Simulation summary

* Lu1 Nb1 Se6 (space group Pm), 2D form, thickness of 2 layers: PBE+D3(BJ) (remark: doubtful) work function 5.40 eV